WC run on monoclinic PdAgO2 (space group P2/m, no. 10) (remark: doubtful: it includes the strain energy of another functional's geometry) finished: enthalpy of formation = -0.32 eV per atom
PET-OMat-S (machine-learned potential) run on rhombohedral GaAl3PSb3 (space group R3m, no. 160) finished: enthalpy of formation = -0.17 eV per atom
AM05 run on tetragonal V7Ge (space group I4/mmm, no. 139) (remark: doubtful: it includes the strain energy of another functional's geometry) finished: enthalpy of formation = -0.13 eV per atom
r²SCAN run on tetragonal Ti4NbW3Cu4 (space group I4mm, no. 107) finished: enthalpy of formation = -0.11 eV per atom
MACE-MPA-0 (machine-learned potential) run on orthorhombic Cr3GaC (space group Cmcm, no. 63) finished: enthalpy of formation = -0.08 eV per atom
rev-vdW-DF2 run on monoclinic Hf2ZrSnS8 (space group C2/m, no. 12) finished: enthalpy of formation = -1.37 eV per atom
GGA-PBEsol run on orthorhombic ZnSnPAs (space group I2_12_12_1, no. 24) finished: enthalpy of formation = -0.17 eV per atom
BEEF-vdW run on hexagonal Zn3Se2Te (space group P6_3mc, no. 186) finished: enthalpy of formation = -0.61 eV per atom
HSE run on triclinic Mg3CdTi4N8 (space group P1, no. 1) finished: enthalpy of formation = -1.26 eV per atom
GGA-PBEsol run on trigonal BaInSnH (space group P3m1, no. 156) finished: enthalpy of formation = -0.52 eV per atom
BEEF-vdW run on LaYSbBi (space group R3m) finished: enthalpy of formation = -1.06 eV per atom
r²SCAN run on orthorhombic Zr5C4N (space group Immm, no. 71) finished: enthalpy of formation = -1.30 eV per atom
GGA-PBEsol run on rhombohedral Ca4Pt3 (space group R-3m, no. 166) finished: enthalpy of formation = -0.78 eV per atom
r2SCAN+D3(BJ) run on monoclinic B7N4P3 (space group Cm, no. 8) finished: enthalpy of formation = -0.44 eV per atom
WC run on trigonal Mg6Rh2Pd (space group P-3m1, no. 164) (remark: doubtful: it includes the strain energy of another functional's geometry) finished: enthalpy of formation = -0.41 eV per atom
r²SCAN run on tetragonal FrAlGe (space group P4/nmm, no. 129) finished: enthalpy of formation = -0.20 eV per atom
PET-OMat-S (machine-learned potential) run on trigonal Co9B2CSn3 (space group P-3m1, no. 164) finished: enthalpy of formation = -0.09 eV per atom
GGA-PBEsol run on rhombohedral calcium nitride hydride (space group R-3m, no. 166) finished: enthalpy of formation = -0.88 eV per atom
HSE run on tetragonal Ti5ZnSb2 (space group I4/mcm, no. 140) (remark: doubtful: it includes the strain energy of another functional's geometry) finished: enthalpy of formation = -0.50 eV per atom
MS-PBEl run on tetragonal Hf3Cu (space group P4/mmm, no. 123) (remark: doubtful: it includes the strain energy of another functional's geometry) finished: enthalpy of formation = -0.10 eV per atom
vdW-DF run on tetragonal MgRh2Ni (space group I-4m2, no. 119) (remark: doubtful: it includes the strain energy of another functional's geometry) finished: enthalpy of formation = -0.18 eV per atom
MACE-MPA-0 (machine-learned potential) run on monoclinic Sc4Mn4SiGe3 (space group Pm, no. 6) (remark: not the ground state) finished: enthalpy of formation = -0.60 eV per atom
r2SCAN+SOC run on tetragonal HfZrCSi (space group P4/mmm, no. 123) (remark: doubtful: it includes the strain energy of another functional's geometry) finished: enthalpy of formation = -0.50 eV per atom
GAM run on Zn2AlGa3Se8 (space group R-3m) finished: enthalpy of formation = -0.32 eV per atom
HSE run on orthorhombic SrPtAuAl5 (space group Imm2, no. 44) (remark: doubtful: it includes the strain energy of another functional's geometry) finished: enthalpy of formation = -0.70 eV per atom
MACE-MPA-0 (machine-learned potential) run on chalcopyrite CuBSe2 finished: enthalpy of formation = -0.13 eV per atom
PET-OMAD-S (machine-learned potential) run on tetragonal Ta3V2C5 (space group I4/mmm, no. 139) finished: enthalpy of formation = -0.58 eV per atom
GGA-PBEsol run on orthorhombic Ca3ZnPS2Cl (space group Immm, no. 71) finished: enthalpy of formation = -1.51 eV per atom
r2SCAN+rVV10 run on SnSi (space group P21) (remark: doubtful: it includes the strain energy of another functional's geometry) finished: enthalpy of formation = 0.25 eV per atom
r2SCAN+D3(BJ) run on monoclinic CdHgZn6Te3Se5 (space group Cm, no. 8) (remark: doubtful: it includes the strain energy of another functional's geometry) finished: enthalpy of formation = -0.59 eV per atom
LDA run on Cu3Au-type TiPt3 (remark: doubtful: it includes the strain energy of another functional's geometry) finished: enthalpy of formation = -0.88 eV per atom
HSE run on Cr4AuGeC2 (space group P-6m2) (remark: doubtful: it includes the strain energy of another functional's geometry) finished: enthalpy of formation = 0.55 eV per atom